r2SCAN meta-GGA run on AlF in P321 finished: magnetic moment per atom = 0.00 μ_B/atom